DFT results

Compound; Symmetry; System; Theory; E_form [eV atom⁻¹]; measured
Y2C3Sb; Pc, #7; -; r2SCAN+rVV10; -0.60; -
FeSb3O6; P6_3/mmc, #194; -; r2SCAN+U+rVV10; -1.22; -
NbSbSe4; P-1, #2; -; r2SCAN+rVV10; -0.60; -
YMo2N3; P21/c; -; DFT-r2SCAN; -1.08; -
zinc molybdenum nitride (Zn3Mo2N4); P3m1, #156; -; DFT-r2SCAN; -0.33; -
Sc2Ta3Ir5; P21/m; -; DFT-r2SCAN; -0.82; -
Sr2WO4S; Pna2_1, #33; -; DFT-r2SCAN; -2.65; -
simple cubic tin; -; -; r2SCAN+rVV10; 0.10; Sn (gray, Fd-3m): formation enthalpy -2.1 kJ/mol (298 K, relative to white Sn)
nickel sesquioxide; Fdd2, #43; -; DFT-HSE06; -0.91; Ni2O3 (phase not stated): formation enthalpy -489.5 kJ/mol
Ta2ON2; Cmc2_1, #36; -; r2SCAN+rVV10; -1.89; -
copper scandium oxide (Cu5ScO4); P2_1/c, #14; -; DFT-r2SCAN; -1.27; -
strontium yttrium gallium telluride (SrYGaTe4); C2/m, #12; -; DFT-r2SCAN; -1.32; -
iron antimonate; Cmmm, #65; -; r2SCAN+U+rVV10; -1.70; -
zinc zirconium sulfide (Zn3ZrS5); P3m1, #156; no spin; r2SCAN+rVV10; -1.21; -
MoB2O6; Pmn2_1, #31; -; DFT-r2SCAN; -2.27; -
AgBi2SbO6; P21/m; -; r2SCAN+rVV10; -1.29; -
vanadium nickel boride (VNiB); Cmcm, #63; -; DFT-r2SCAN; -0.58; -
Na-Os-Pb compound Na3Os5Pb2; P-3m1, #164; -; DFT-r2SCAN; -0.04; -
ZnAlSiP3; Cm, #8; -; LAK; -0.51; -
zinc scandium nitride (ZnScN); P6_3/mmc, #194; -; DFT-r2SCAN; -0.68; -
gallium titanium iridium oxide (GaTiIrO5); Cc, #9; -; r2SCAN+U; -2.08; -
gold hafnium sulfide (Au2HfS3); P-3m1, #164; -; r2SCAN+rVV10; -0.84; -
nickel scandium oxide (NiSc2O5); Cmcm, #63; -; r2SCAN+U; -2.59; -
iron silicide (Fe3Si5); I4/mcm, #140; -; DFT-r2SCAN; 0.21; -
barium actinium germanide (BaAcGe3); I-42d, #122; -; DFT-HSE06; -0.68; -
ZrSnW2N6; P1; -; r2SCAN+rVV10; -0.70; -
MnFe6In3GaGeO18; Pnn2, #34; -; r2SCAN+U; -1.79; -
Fe-Pd-Ag compound Fe2PdAg; P4/nmm, #129; -; DFT-r2SCAN; -0.07; -
Co2Mn2Si3PN8; P-4; -; DFT-r2SCAN; -0.75; -
manganese zirconium nitride (MnZr3N5); C2/m, #12; -; DFT-r2SCAN; -1.50; -
MnRu3; P63/mmc; -; DFT-r2SCAN; -0.03; -
niobium vanadium oxide (NbVO5); C2/m, #12; -; DFT-r2SCAN; -2.63; -